Crystal; Space group; Functional; Computed bandgap [eV]
lithium chromium hydride (Li3CrH6); C2/m; DD-r²SCANH; 4.61